Computed values

DFT-r2SCAN run on MnIrPtAl [I-4m2, no. 119] finished: largest local spin moment inside an integration sphere = 3.86 μ_B
r2SCAN+rVV10 run on Na3AmCl6 [R3, no. 146] finished: unsigned on-site spin magnetic moment (Am, w/ SOC) = 5.55 μ_B, net spin magnetic moment including spin–orbit interaction = 5.84 μB per formula unit
DFT-r2SCAN run on SmCuSb2 [P4/nmm, no. 129] finished: L* value = 75, CIELAB a* (+ red, − green) = 2, b* value = 1, CIELAB chroma C* = 2
r2SCAN+rVV10 run on ThSe2Cl2 [C2/m, no. 12] finished: elastic tensor component C46 = -0.6 GPa
DFT-r2SCAN run on Hf3NiIr2Al3 [P-62m] finished: shortest Ni–Al distance = 2.45 angstrom, shortest Hf–Ir distance = 2.75 angstrom
r2SCAN shifted to the HSE06 gap run on Ca3NS [C2/c, no. 15] finished: n (λ = 589 nm, E at 42° to a) = 2.12, refractive index (589 nm, 34° from c) = 2.62, refractive index at 589 nm for light polarized along b = 2.67
DFT-r2SCAN run on Fe3Rh2Ir6 [P-1, no. 2] finished: ρλ product along the least favorable axis = 19.8 ×10⁻¹⁶ Ω m²
r2SCAN+rVV10 shifted to the HSE06 gap run on Rb4La3NpSe8 [R-3m, no. 166] finished: theoretical E_onset − Eg = 0.10 eV, direct-transition absorption onset at α = 10 × 10⁴ cm⁻¹ = 3.85 eV, direct contribution to the absorption coefficient at 589 nm = 0.42 per μm, theoretical maximum power conversion efficiency of a 0.5 μm thick solar cell from direct absorption = 18.2 %
DFT-r2SCAN run on Pt3AuZn6 [P21/m] finished: shortest Pt–Zn distance = 2.61 angstrom, NN Zn–Zn separation = 2.64 angstrom, shortest Au–Zn distance = 2.65 angstrom
DFT-r2SCAN run on SrAu4Al8Si [I4/mmm, no. 139] finished: wavelength of the reflectance dip = 570 nm, reflectivity at the dip = 34 %
DFT-r2SCAN run on CaYbFeN2 [C2/m] finished: shortest Fe–N distance = 1.88 angstrom, shortest Yb–N distance = 2.33 angstrom, shortest Ca–N distance = 2.35 angstrom
DFT-r2SCAN run on LaGdIn6 [P4/mmm] finished: electronic DOS at the Fermi energy = 0.52 per eV per atom
DFT-HSE06 run on MgFeAlO4 [P4_122, no. 91] finished: theoretical direct band gap = 3.45 eV
DFT-r2SCAN run on melilite-type Pb2ZnSi2O7 finished: distance to the convex hull = 1 meV per atom, atomisation energy per atom = 5.28 eV/atom, ρ_calc = 6.31 g/cc, spin-orbit-corrected formation energy per atom = -2.200 eV/atom
DFT-r2SCAN run on Y2Co3Ge5 [Ibam] finished: electronic DOS at the Fermi energy = 0.47 per eV per atom
r2SCAN+rVV10 run on SrSn3Se4 [Cmmm] finished: absorption cross section per unit volume of a small sphere in water from 400 to 700 nm = 9.4 μm²/μm³, absorption cross section per unit volume of a small sphere in water from 700 to 1350 nm = 2.3 μm²/μm³